At the EV93 level, HfZr4N5 (space group I4/mmm) (+2.4% biaxial strain in the (001) plane, other dimensions held) shows a density of states within about 0.2 eV of the Fermi level of 0.356 states/eV per atom.